First-principles data

- Mg-Au-Ag compound Mg$_3$AuAg$_2$ (#123): AM05 volume 17.6 Å³ per atom
- Mg2PbZnSe4 (I-42m), on the lattice of Mg2HgZnSe4: r2SCAN calculated band gap 1.55 eV
- Sr$_2$GaO$_4$ (strontium gallium oxide) (#139): PBEsol lowest optical phonon at the zone centre (negative if imaginary) 107.1 cm⁻¹
- Ba$_2$CdH$_6$ (barium cadmium hydride) (#164): PBEsol bulk modulus 45 GPa
- MoS$_3$ (molybdenum sulfide) (#74), (001) in-plane biaxial strain of -2%: HSE06 lowest optical phonon at the zone centre (negative if imaginary) -316.4 cm⁻¹
- Ta2GaC MAX phase (P63/mmc), +2.4% biaxial strain in the (0001) plane, other dimensions held: r2SCAN+rVV10 density of states within about 0.2 eV of the Fermi level 0.399 states/eV per atom, energy relative to the unstrained cell 22.79 meV/atom, mean in-plane stress, positive in tension 10.04 GPa
- Y$_2$TeS (#160): PET-OMat-S (machine-learned potential) lowest optical phonon at the zone centre (negative if imaginary) 120.2 cm⁻¹
- Ti$_3$AlN (titanium aluminum nitride) (#127): WC (remark: doubtful: it includes the strain energy of another functional's geometry) energy of formation -1.16 eV per atom
- SiGe5 (P-4m2): PET-OMAD-S (machine-learned potential) energy of formation 0.01 eV per atom
- BeAg2GeSe4 (I-4): HISS+SOC calculated band gap 2.22 eV
- LiCo$_2$Si (lithium cobalt silicide) (#225), constrained to the LiRh$_2$Si lattice: HISS density of states within about 0.2 eV of the Fermi level 0.232 states/eV per atom, spin polarisation near the Fermi level -13.04 %, largest spin moment on one atom 1.835 μB
- Hg6ZnS2Se5 (R3m): vdW-DF2 calculated band gap 0.00 eV